Simulation summary

Formula  Space group  Method  Volume [Å³ per atom]
Sr2TiPbO6  Fm-3m  mBEEF  13.5